Computed values

Ba4CuMg2Rh (P-6m2, No. 187), neutral vacant magnesium site (next to 3 Rh), 32-atom supercell, referenced to the pure elements; PET-OMat-S (machine-learned potential); formation energy 0.96 eV
anti-CdI2-type CTa2, cerium replacing tantalum, on 1 of 18 sublattice sites; SCAN+rVV10 (remark: doubtful: it includes the strain energy of another functional's geometry); substitution energy 3.12 eV
(10-10) AgDySn surface (P63mc, No. 186), t_film = 4.1 Å; LDA+U+SOC; magnetic moment 1.75 μB/atom
O4SnSr2 (P42/ncm, No. 138), lutetium replacing strontium, on 1 of 8 sublattice sites; DFT-r2SCAN; substitution energy 0.49 eV